At the DFT-r2SCAN level, monoclinic Y₂C₃N₆ in C2/m, #12 shows a minimum first-shell coordination distance d_min of N of 1.207 angstrom and a maximum distance from N to its first-shell neighbors of 1.240 angstrom.